Calculated properties

Ti3Zn2N in #213; r2SCAN meta-GGA; volume: 13.2 Å³ per atom
AgCuBr2 in #115; r2SCAN meta-GGA; volume: 26.2 Å³ per atom
Sr2LaCoO5 in #51; r2SCAN+U; largest atomic moment: 2.90 μB; magnetisation: 0.00 T; lead of parallel spins over the best other order: -21 meV per magnetic atom
LiMgPdSn-type TiFeCoSn; r2SCAN meta-GGA; largest atomic moment: 1.80 μB; magnetisation: 0.00 T; size of the spin polarisation at Fermi level: 0.00 %; lead of parallel spins over the best other order: -98 meV per magnetic atom
molybdenum sesquioxide in #60; r2SCAN+U; calculated least direct gap: 3.40 eV
Cu4CrSe5 in P3m1; r2SCAN+rVV10 (remark: the magnetic order is undecided); largest atomic moment: 3.02 μB; magnetisation: 0.00 T; size of the spin polarisation at Fermi level: 0.00 %; lead of parallel spins over the best other order: -1 meV per magnetic atom
Al6B in #63; r2SCAN meta-GGA; density: 2.80 g/cm³; energy above competing phases: 97 meV/atom; cohesive energy: 3.88 eV/atom; states at Fermi level: 0.34 per eV per atom
Nb3N in #20; r2SCAN meta-GGA; shear modulus: 81 GPa; Young's modulus: 216 GPa
Sc3SiB4 in #187, (11-22)-oriented surface; r2SCAN meta-GGA; surface energy: 2.06 J/m²
MoMnSb2 in #11; PET-OMat, harmonic, on a structure that the potential relaxed and DFT didn't; lowest optical phonon at Γ (negative if imaginary) by a learned potential: 89 cm⁻¹; highest phonon at Γ without the LO shift by a learned potential: 227 cm⁻¹; lowest phonon among the waves that double the cell (negative if imaginary) by a learned potential: 37 cm⁻¹; most imaginary phonon (negative, or 0 if there is none) by a learned potential: 0 cm⁻¹; top of the phonon spectrum by a learned potential: 230 cm⁻¹; mean phonon frequency by a learned potential: 147 cm⁻¹
Zn2Nb2Te5 in #1; r2SCAN+rVV10 (remark: the magnetic order is undecided); largest atomic moment: 1.15 μB; magnetisation: 0.00 T; size of the spin polarisation at Fermi level: 2 %; lead of parallel spins over the best other order: -19 meV per magnetic atom
Ti5Cr2C7 in #2; r2SCAN meta-GGA; bulk modulus: 257 GPa
Cs2KLi2I5 in C2/m; r2SCAN meta-GGA; volume: 41.8 Å³ per atom
Fe2WO6 in Cc; r2SCAN+U; density: 6.08 g/cm³; energy above competing phases: 52 meV/atom
NaCr4N4 in #87; r2SCAN meta-GGA; net moment: 0.00 μB per atom
TlBaF5 in #19; r2SCAN+rVV10; energy of formation: -3.03 eV per atom
RbKBa5MgFe4W2O19 in P63mc; r2SCAN meta-GGA; shear modulus: 46 GPa; Young's modulus: 121 GPa
BSe in C2/m; the learned potential PET-MAD, at its own relaxed structure and not DFT's; volume in a learned potential, at its own relaxed structure: 17.37 Å³ per atom; formation energy in a learned potential, at its own relaxed structures: -0.232 eV per atom; energy above rivals in a learned potential, at its own relaxed structures: -19 meV per atom
Tl2Re3Cl18 in #1; r2SCAN+rVV10; energy of formation: -0.92 eV per atom
TaFeAl2 in P3m1; r2SCAN meta-GGA; volume: 14.5 Å³ per atom
RbFeRh2O6 in #148, double counting: fixed, kelvin: 600; PBEsol+DMFT at 600 K with a fixed double counting, paramagnetic; paramagnet's gap by DMFT: 0.0 eV; paramagnet's largest lasting local moment along one axis by DMFT: 2.90 μB; largest instantaneous local moment along one axis by DMFT: 3.20 μB
Pt2IrO6 in Pmn21; r2SCAN meta-GGA; density: 11.69 g/cm³; cohesive energy: 4.67 eV/atom; states at Fermi level: 0.168 per eV per atom
RhPdZn2 in #225; r2SCAN meta-GGA; volume: 13.5 Å³ per atom
FeNi in Pmma; r2SCAN with spin-orbit coupling, self-consistent; self-consistent anisotropy constant K in r2SCAN: 0.61 MJ/m³; self-consistent anisotropy energy per magnetic atom in r2SCAN: 0.043 meV
Ca2MgO3 in P63/mmc; r2SCAN meta-GGA; density: 3.47 g/cm³; energy above competing phases: 186 meV/atom; cohesive energy: 5.35 eV/atom
AgBi2Te4 in Cm; r2SCAN+rVV10; volume: 31.5 Å³ per atom
Nb4Fe2Ge in Cmmm; r2SCAN meta-GGA; net moment: 0.00 μB per atom
BaB2C4 in P-6; r2SCAN meta-GGA; net moment: 0.00 μB per atom
SrLuMgZr2N5 in #160; r2SCAN meta-GGA; volume: 13.1 Å³ per atom
Cs2CdSe3 in #9, start: HSE06; G0W0@HSE06; least direct gap by G0W0 from HSE06: 3.68 eV; excess of the least direct gap over the band gap by G0W0 from HSE06: 0.31 eV
Cu2AgP2 in #139; r2SCAN+rVV10; density: 6.72 g/cm³; energy above competing phases: 160 meV/atom; cohesive energy: 3.66 eV/atom; states at Fermi level: 0.26 per eV per atom
Co3Ni3Cu in R-3m; r2SCAN meta-GGA; energy of formation: 0.00 eV per atom